DFT results

| Crystal | Symmetry | System | Method | Remark | Result |
|---|---|---|---|---|---|
| Cd2SnSiAs4 | I-42m | +3.6% uniaxial strain along [100], other dimensions held | DFT (r2SCAN) | - | mean NN distance 2.506 Å; minimum first-shell distance around As 2.409 Å; maximum first-shell As–neighbour separation r_max 2.704 Å |
| ScWO4 | Cmmm | - | PET-OMat-S (machine-learned potential) | doubtful: it relaxed to a cell whose proportions differ from the given one's by over 8% | atomic volume 12 Å³ per atom |
| Rh3Co | Pm-3m | - | DFT (LDA) | - | density of states within about 0.2 eV of the Fermi energy 1.754 states/eV per atom; mean carrier speed at the Fermi energy 3.239 10⁵ m/s; spin polarization near EF 13.68 %; maximum atom-resolved spin moment 1.591 μB |
| Cd5HgZn2S8 | P3m1 | - | Stillinger-Weber (force field) | - | elastic stiffness coefficient c44 32.76 GPa; Poisson's ratio (Voigt–Reuss–Hill average) 0.277; longitudinal wave velocity of the polycrystalline aggregate 4.893 km s⁻¹; transverse wave speed cT in a polycrystalline solid 2.718 km s⁻¹; θD from the mean sound velocity 314.9 K |